Compound, System, Functional, Remark, "Ge 3d5/2 core ionization energy (relative to the vacuum level of the surface with no adsorbate, calibrated using one experimental peak) [eV]", ΔBE(Ge 3d5/2) vs. the substrate peak [eV], Initial-state term of ΔE_B(Ge 3d5/2) relative to the substrate line [eV], Final-state component of the Ge 3d5/2 CLS (referenced to the substrate line) [eV]
p(2×2) asymmetric-dimer reconstruction of clean Ge(100), "surface Ge atom (bonded to 3 Ge, and to C of the adsorbate; 0.5 Å below the adsorbate-free surface's top heavy atom) beside intact adsorbed Pt(MeCp)Me3, 0.78 nm⁻² coverage", r2SCAN ΔSCF on r2SCAN+rVV10 geometries, "its lab check passed, but had no case like this; partly dissociated, with a bond stretched by over 18%; a 3p hole stands in for the 3d one; at best metastable, as a reacted form is lower", 33.90, 0.10, 0.04, 0.06